α-cristobalite SiO2(101) with 4.9 single silanols per nm², band of the O-H stretch of hydrogen-bonded OH bonded to Si (mixed with the antisymmetric C-H stretch of CH3 bonded to N; C-H stretch of CH3 bonded to N; the lower in wavenumber of 2 such; one mode per cell) at the reacting site before the step O-Mo(NMe2)3* → O-MoH(NMe2)2* + MeN=CH2 (earlier: Mo(NMe2)4 binds at O-H and loses NMe2 as HNMe2), 1.6 nm² cell
functional: PBEsol
average bond length for the stretching mode: 1.037 Å

hydroxylated m-HfO2(-111) surface (OH coverage: 2.3 nm⁻² terminal, 2.3 nm⁻² bridging), band of the Hf-O stretch of O bonded to two Hf and Ru (mixed with the antisymmetric Hf-O stretch of O bonded to three Hf and Ru; Ru-O stretch of O bonded to two Hf and Ru; the higher in wavenumber of 2 such; one mode per cell) at the reacting site after the step O-H* + RuCp2 → O-Ru(C5H5)* + CpH, A_cell = 1.3 nm²
functional: rev-vdW-DF2
remark: the product may have lower forms
average bond length for the stretching mode: 2.054 Å

2×1-reconstructed (100) face of germanium with each row consisting of identically oriented SH–Ge–Ge–H dimers, band of the Ge-S stretch of SH bonded to Ge (mixed with the Ge-S stretch of S bonded to Ge and Si; 2 modes per cell) at the reacting site after the step S-H* + SiMe3(NMe2) → S-SiMe3* + HNMe2, A_cell = 1.3 nm²
functional: PBEsol
remark: the product may have lower forms
average bond length for the stretching mode: 2.243 Å

α-Al2O3(0001) (hydroxylated, bridging OH: 15.3 nm⁻²), band of the O-H stretch of hydrogen-bonded OH bonded to two Al and Hf (2 modes per cell) at the reacting site after the step O-H* + HfBr4 → O-HfBr3* + HBr, A_cell = 1.4 nm²
functional: r2SCAN+rVV10
remark: the product may have lower forms
average bond length for the stretching mode: 0.987 Å
axial component of the bond's Cartesian interatomic force constant: 38.6 eV/Å²
length of the H···O hydrogen bond: 2.03 Å

NH2/NH-terminated β-Si3N4(0001) (6.0 NH2 nm⁻², 6.0 NH nm⁻²), band of the N-H stretch of hydrogen-bonded NH bonded to two Si (one mode per cell) at the reacting site after the step N-H* + Si(nPr)(OMe)3 → N-Si(nPr)(OMe)2* + MeOH, A_cell = 1.5 nm²
functional: PBEsol
remark: the product may have lower forms
average bond length for the stretching mode: 1.046 Å

Mo(110)-(2×1)-O surface, 0.5 ML O in threefold hollows, band of the symmetric Mo-S stretch of SH bonded to three Mo (one mode per cell) at the reacting site after the step H2S → SH* + H* (H2S dissociates at a bond to H), A_cell = 1.1 nm²
functional: rev-vdW-DF2
remark: the product may have lower forms
average bond length for the stretching mode: 2.507 Å

amorphous InGaZnO4 with 6.9 OH per nm², band of the Ga-O stretch of OH bonded to Ga (one mode per cell) at the reacting site after the step O-H* + SiMe3(NMe2) → O-SiMe3* + HNMe2, 1.2 nm² cell
functional: rev-vdW-DF2
remark: one small patch, and a learned potential made the glass; the product may have lower forms
average bond length for the stretching mode: 1.841 Å

bare Ir(111), band of the antisymmetric C-H stretch of CH3 bonded to Si (6 modes per cell) at the reacting site after the step SiHMe3 → SiMe3* + H*, 1.0 nm² cell
functional: r2SCAN+rVV10
remark: the product may have lower forms
average bond length for the stretching mode: 1.097 Å
axial component of the bond's Cartesian interatomic force constant: 29.4 eV/Å²